Ge hopping along O-Si⁴⁺-O at a Si(110)/SiO2 interface, model D (around 8: Si-O-Si 127° and 136°) by r²SCAN (CP2K, relaxed, cutoff ry: 1400, force limit: 0.09, spin orbit: False) -> formation energy referenced to the atom in crystalline Si 4.15 eV
Si migration along the Si⁰-Si²⁺-O path at the Si(110)/SiO2 interface (model H, entry 9, Si-Si bond length 2.36 Å, Si-O-Si bond angle 122°) by HSE06 (CP2K, on relaxed structures) -> formation energy referenced to the atom in crystalline Si 2.74 eV
P hopping along O-Si⁴⁺-O in amorphous SiO2 with an oxygen vacancy (around 113: Si-O-Si 148° and 147°) by HSE06 -> formation energy referenced to the atom in crystalline Si 3.20 eV, reaction energy of the hop -0.660 eV, Em 0.98 eV
Si⁰–Si¹⁺–O migration path of atomic oxygen for entry 21 (2.38 Å Si–Si bond, 127° Si–O–Si angle) in model E of the Si(111)–SiO2 interface with -1.5% applied strain by HSE06 -> formation energy referenced to the atom in crystalline Si -0.84 eV, reaction energy of the hop 5.16 eV, Em 5.16 eV